crystal, method, interface energy [J/m²]
PdSb2 on 6H-SiC(0001), r²SCAN, 1.89
TaAl3 on CdZnTe2(001), r²SCAN, 1.23
NbIr3 on SiGe(110), r²SCAN, 0.55
V3Ir/silicon (111) interface, r²SCAN, 0.37
dizirconium silicide/O-terminated diamond (001) interface, r²SCAN, -4.72
Pd5B2 on c-BN(110), r²SCAN, 3.74
Re3B/gallium antimonide (110) interface, r²SCAN, 1.67
Rh2Si/zinc selenide (001) interface, r²SCAN, 1.46